Calculations on Sc on Ga's site in luzonite Ga3AlAs4 [P-43m] (an ordered alloy) with HSE yield a single stable charge state of the dopant of 0.00 e.
Calculations on a Gd substitutional on Ga in GaAlSb$_2$ [P$\bar{4}$m2] (chemically ordered alloy) with DD-RSH-CAM yield a single stable charge state of the dopant of 0.00 e.
Calculations on a Se substitutional on Te in Mg$_3$CdTe$_4$ [P$\bar{4}$3m] (chemically ordered alloy) with HSE yield a single stable charge state of the dopant of 0.00 e.